Calculated properties

When a surface Al atom (bonded to 9 Al, and to Ga of the adsorbate; 0.1 Å above the adsorbate-free surface's top heavy atom; one of 3 alike) beside reacted GaEt3 (split into C4H10Ga (on Al) and C2H5 (on Al)) on clean Al(111) (coverage 0.91 per nm²) is calculated with RPBE ΔSCF on r²SCAN+rVV10 geometries (remark: its lab check passed, but had no case like this; other products may be lower), the core-level Al 2p3/2 binding energy (from the Fermi level, calibrated to one measured line) is 72.60 eV and the core-level Al 2p3/2 binding-energy shift (relative to the substrate's own line) is -0.04 eV.